With DFT-r2SCAN, we obtain for an O atom (of a hydroxyl; neighbours Ga at 1.85 Å (which has 4 O), Ga at 2.10 Å (5 O), In at 2.37 Å (5 O); H at 1.014 Å; 1.01 Å from the defect) at interstitial H (charge -1; as a hydroxyl; nearest metals Ga at 2.2 Å, Ga at 2.7 Å, Ga at 2.7 Å, Ga at 2.8 Å and In at 3.0 Å) in amorphous In-Ga-Zn oxide (In:Ga:Zn = 1:4:1) (remark: not checked against measurements; a learned potential made the glass; metals trap two of the electrons, and in HSE06 such forms are almost never as stable as charge +1; includes a lasting rearrangement of the glass; without the cell's charged background, about 0.2 eV higher per unit of positive charge; with the core hole its sign may differ) an initial-state O 1s binding-energy shift (relative to its element's mean in the defect-free film) of 0.22 eV and an initial-state O 1s binding-energy shift (relative to the same atom without the defect) of 0.65 eV.
Calculations on an O atom (bonded to 3 Ga; 2.63 Å from the defect) at interstitial H (charge -1; as H on metal; nearest metals Ga at 1.6 Å, Ga at 2.3 Å, Ga at 2.6 Å, Ga at 3.0 Å and Ga at 3.2 Å) in amorphous Ga-Zn oxide (Ga:Zn = 5:1) with DFT-r2SCAN (remark: not checked against measurements; a learned potential made the glass; usually not the lowest form at this charge; without the cell's charged background, about 0.2 eV higher per unit of positive charge; with the core hole its sign may differ) yield an initial-state O 1s binding-energy shift (relative to its element's mean in the defect-free film) of 0.24 eV and an initial-state O 1s binding-energy shift (relative to the same atom without the defect) of -0.12 eV.
With DFT-r2SCAN, we obtain for an O atom (bonded to 3 Ga; 3.35 Å from the defect) at an O vacancy with one H 3.4 Å away (charge +1; as H on metal; the missing O was bonded to 2 Ga and 1 Zn; the metals nearest to the vacant site are Ga at 1.7 Å, Ga at 2.0 Å, Zn at 2.1 Å, Ga at 3.3 Å and Zn at 3.4 Å) in amorphous Ga-Zn mixed oxide with a molar Ga-to-Zn ratio of 2:1 (remark: not checked against measurements; a learned potential made the glass; without the cell's charged background, about 0.2 eV higher per unit of positive charge; with the core hole its sign may differ) an initial-state O 1s binding-energy shift (relative to its element's mean in the defect-free film) of 0.28 eV and an initial-state O 1s binding-energy shift (relative to the same atom without the defect) of -0.09 eV.
With DFT-r2SCAN, we obtain for an O atom (bonded to 1 In, 1 Ga and 1 Zn; 2.77 Å from the defect) at an O vacancy holding one H (charge +1; as H on metal; the missing O was bonded to 1 In, 1 Ga and 1 Zn; nearest metals In at 1.7 Å, Zn at 2.1 Å, Ga at 2.4 Å, In at 3.2 Å and In at 3.4 Å) in amorphous oxide with a metal composition of In:Ga:Zn = 2:3:1 (remark: not checked against measurements; a learned potential made the glass; includes a lasting rearrangement of the glass; without the cell's charged background, about 0.2 eV higher per unit of positive charge; with the core hole its sign may differ) an initial-state O 1s binding-energy shift (relative to its element's mean in the defect-free film) of -0.60 eV and an initial-state O 1s binding-energy shift (relative to the same atom without the defect) of -0.15 eV.